First-principles data

When a parallel bilayer of MoSi2N4 in AbBcBbA AbBcBbA stacking (under a vertical pressure of 1 GPa, sites lettered from the bottom, anions in capitals) is calculated with optB86b-vdW (remark: not checked against measurements), the energy (enthalpy) relative to AbBcBbA BcCaCcB stacking is 78.89 meV per unit cell and the interlayer spacing between the facing atomic planes is 3.337 Å.